compound & space group & method & sizes of the largest moments within atomic spheres (Yb) [μB] \\
\hline
YbSnTeO6 & #149 & HSE06 & 0.37 \\